Computed values

compound	system	theory	remark	¹⁷O NMR quadrupolar coupling parameter C_Q [MHz]	quadrupole asymmetry parameter η
glassy InGaZnO4	O atom (neighbours Ga at 1.85 Å (which has 5 O), In at 2.18 Å (6 O), In at 2.27 Å (6 O), In at 2.45 Å (4 O); 2.81 Å from the defect) at interstitial H (charge -1; as H on metal; nearest metals In at 1.8 Å, Zn at 2.0 Å, Ga at 2.9 Å, Ga at 3.0 Å and Ga at 3.2 Å)	r2SCAN	such values missed their lab check; a learned potential made the glass; usually not the lowest form at this charge; includes a lasting rearrangement of the glass	-2.93	0.44